First-principles data

According to r²SCAN+rVV10, GaMe3 adsorbed on zinc-blende ZnS(110), with one H2S for each top Zn, a third of them split into SH and H (undissociated, 0.82 molecules/nm²) has a surface deformation energy of 0.07 eV, an adsorbate preparation energy of 0.17 eV, an interaction energy of the deformed adsorbate and surface of -1.01 eV and an E_ads,nl (nonlocal dispersion part of the adsorption energy) of -0.31 eV. At the r²SCAN+rVV10 level, MoF6 on a fluorinated bixbyite In2O3(111) slab with 3.4 F in bridging sites per nm² (undissociated, 0.56 molecules/nm²) (remark: at best metastable, as a reacted form is lower in r2SCAN+rVV10; a bond of the surface opens) shows a surface deformation energy of 1.64 eV, an adsorbate preparation energy of 3.16 eV, an interaction energy of the deformed adsorbate and surface of -6.57 eV and an E_ads,nl (nonlocal dispersion part of the adsorption energy) of -0.44 eV. According to r²SCAN+rVV10, Ru(EtCp)2 adsorbed on fluorinated monoclinic HfO2(001), with 7.6 bridging F per nm² (undissociated, 0.95 molecules/nm²) (remark: one of several forms of this termination; the surface is metastable, as it has a lower form) has a surface deformation energy of 0.18 eV, an adsorbate preparation energy of 0.06 eV, an interaction energy of the deformed adsorbate and surface of -1.20 eV and an E_ads,nl (nonlocal dispersion part of the adsorption energy) of -0.65 eV. At the r²SCAN+rVV10 level, C2H6 adsorbed on GaN(0001) with OH on 3/4 of the top Ga atoms and H2O on the remaining 1/4 (undissociated, 0.95 molecules/nm²) (remark: the slab has an unscreened polarization field; the surface is metastable, as it has a lower form) shows a surface deformation energy of 0.00 eV, an adsorbate preparation energy of 0.00 eV, an interaction energy of the deformed adsorbate and surface of -0.23 eV and an E_ads,nl (nonlocal dispersion part of the adsorption energy) of -0.15 eV. At the r²SCAN+rVV10 level, OH on the Si(100)-(2×1):Br surface, one Br on every dimer atom (undissociated, 0.85 molecules/nm²) (remark: a bond of the surface opens) shows a surface deformation energy of 2.27 eV, an adsorbate preparation energy of 0.01 eV, an interaction energy of the deformed adsorbate and surface of -4.86 eV, an E_ads,nl (nonlocal dispersion part of the adsorption energy) of -0.14 eV, a ΔZPE of adsorption of 0.13 eV and a highest harmonic vibrational frequency of the adsorbate of 3599 cm⁻¹. At the r²SCAN+rVV10 level, MeOH adsorbed on β-Si3N4(0001) with 6.0 Cl and 6.0 NH per nm² (undissociated, 0.67 molecules/nm²) shows a surface deformation energy of 0.01 eV, an adsorbate preparation energy of 0.00 eV, an interaction energy of the deformed adsorbate and surface of -0.26 eV, an E_ads,nl (nonlocal dispersion part of the adsorption energy) of -0.12 eV, a ΔZPE of adsorption of 0.03 eV and a highest harmonic vibrational frequency of the adsorbate of 3796 cm⁻¹. According to r²SCAN+rVV10, CoCp2 adsorbed on bare bixbyite Y2O3(111) (undissociated, 0.52 molecules/nm²) (remark: partly dissociated, with a bond stretched by over 18%) has a surface deformation energy of 0.65 eV, an adsorbate preparation energy of 3.40 eV, an interaction energy of the deformed adsorbate and surface of -5.35 eV and an E_ads,nl (nonlocal dispersion part of the adsorption energy) of -0.60 eV. According to r²SCAN+rVV10, Me3SiCl/Cu(110) (clean surface) (undissociated, 0.93 molecules/nm²) has a surface deformation energy of 0.02 eV, an adsorbate preparation energy of 0.03 eV, an interaction energy of the deformed adsorbate and surface of -0.79 eV and an E_ads,nl (nonlocal dispersion part of the adsorption energy) of -0.39 eV.